First-principles data

CrPt9Ga2 [P4/mmm], Si substituting for Ga, 1 in 8
functional: PET-OMat-S (machine-learned potential)
substitution energy: 0.22 eV